DFT-r2SCAN gives rhombohedral graphite (C) (space group R-3m) (started as C2/m) (remark: doubtful: it includes the strain energy of another functional's geometry) a total energy with respect to the R-3m structure (form 1) of -2.27 meV atom⁻¹.